Computed values

Task: estimate the r2SCAN meta-GGA result for Au1 Ni4 Sc1 [F-43m].
Answer: density 10.23 g/cm³, energy above competing phases -18 meV/atom, cohesive energy 4.72 eV/atom and states at Fermi level 0.85 per eV per atom

Q: What does RPBE give for Al3 Pt5 [Pbam]?
A: The adsorption energy of H by RPBE is -0.371 eV.